Computed values

[DFT-HSE06] diamond cubic Si (Fd-3m), Zn on Si's site next to interstitial Ni, charge 0, spin 1, about C3v symmetry, nucleus: Ni with 1 Zn at 2.30 Å and 6 Si at 2.48 to 2.59 Å, part of the defect and with the most spin (remark: transition-metal guests' couplings missed their lab check; the ground state is unsure; the orbital term is left out, and may be large): ⁶¹Ni anisotropic hyperfine interaction constant b (A∥ = a + 2b) = -9.86 MHz
[rev-vdW-DF2//r2SCAN+rVV10] C₂H₆ on aminated m-HfO₂(001) (3.8 bridging NH₂ and 3.8 bridging OH per nm²), coverage 0.95 × 10¹⁴ cm⁻², molecular state (remark: not checked against measurements; the surface is metastable, as it has a lower form): electronic adsorption energy ΔE_ads, exothermic negative = -0.25 eV
[r2SCAN ΔSCF on r2SCAN+rVV10 geometries] SiO₂ (amorphous, Si-CH₃ coverage 4.1 nm⁻²), N atom (in a molecule with no bond to the surface; bonded to 2 C and Hf; one of 4 alike) of intact adsorbed Hf(NEtMe)4, surface concentration Γ = 0.69 nm⁻² (remark: not checked against measurements; one small patch, and a learned potential made the glass): N 1s binding energy shift excluding final-state screening, with respect to N bonded to 2 C and Hf in gas-phase TEMAHf = -0.16 eV
[r2SCAN+rVV10//rev-vdW-DF2] reaction 2 RuCl4(g) + 11 AlH(CH3)2(g) → Ru2Al3(s) + 8 AlH(CH3)Cl(g) + 3/2 H2(g) + 14 CH3(g) (remark: this method missed its lab check, putting depositions too far uphill): electronic energy change of the reaction, ΔE = 4.25 eV, Gibbs free energy of reaction at 200 °C and 1 bar partial pressure of each gas = -3.07 eV, Gibbs free energy of reaction at 300 °C and 1 bar partial pressure of each gas = -4.38 eV, Gibbs free energy of reaction at 400 °C and 1 bar partial pressure of each gas = -5.66 eV
[G0W0@ωB97X-D3(BJ)//ωB97X-D3(BJ)] gaseous MoO2Cl, name: chlorodioxomolybdenum (remark: not checked against measurements): EB of occupied level 1 (numbered from the HOMO, degenerate levels grouped) = 9.7 eV, EB of occupied level 2 (numbered from the HOMO, degenerate levels grouped) = 12.0 eV, EB of occupied level 3 (numbered from the HOMO, degenerate levels grouped) = 12.4 eV, EB of occupied level 4 (numbered from the HOMO, degenerate levels grouped) = 12.5 eV, EB of occupied level 5 (numbered from the HOMO, degenerate levels grouped) = 12.9 eV, EB of occupied level 6 (numbered from the HOMO, degenerate levels grouped) = 13.7 eV
[DFT-r2SCAN] diamond-cubic Ge (Fd-3m), C on Ge's site next to S on Ge's site, at the measured lattice, charge 0, C3v symmetry, local vibrational mode: the 2nd highest of 2: mode kinetic energy fraction on the defect C = 0.28, largest single-atom fractional contribution to the mode kinetic energy among the 3 Ge neighbors 1.95 Å away from the C of the defect = 0.13, fraction of the mode's kinetic energy on a Ge atom 1.95 Å from the defect's C atom (2nd largest fraction among 3 such atoms) = 0.13, fraction of the mode's kinetic energy on a Ge atom 1.95 Å from the defect's C atom (3rd largest fraction among 3 such atoms) = 0.13, vibration angle of the defect's C atom from a ⟨111⟩ direction = 0 °
[r2SCAN on r2SCAN+rVV10 geometries] bare Cu(100), O atom (bonded to 4 Cu of the surface) of reacted N2O (split into N2 (on Cu) and O (on Cu)), coverage 0.99 per nm² (remark: other products may be lower): atoms-in-molecules (AIM) charge on O in the ground state = -1.06 e, O Bader charge (core-hole state, incl. hole charge) = -0.76 e, number of electrons gained by the adsorbate on core-hole formation from Bader analysis, which overestimates the charge transfer = 0.71
[r2SCAN+rVV10//rev-vdW-DF2] Ir(CH₂CHCH₂)₃ on CO-precovered Ir(111) (5.6 CO/nm²), periodic surface cell of 1.61 square nanometres (remark: the same calculation in rev-vdW-DF2 missed its lab check on clean surfaces; it binds differently on the clean surface): shift in adsorption energy vs. the clean surface (positive if weaker) = 0.12 eV